DFT results

Crystal & System & Theory & Remark & Mean ICOHP per H-N bond, added H with 1 N neighbors [eV] & ⟨ICOBI⟩(H–N), added H, CN_N = 1 \\
\hline
AlN(10-10), with one NH2 on each top Al and one H on each top N, after adsorbing 4.3 HF per nm² & surface area of 0.93 nm² per cell & r²SCAN+rVV10 & from a provisional projection & -8.92 & 0.87 \\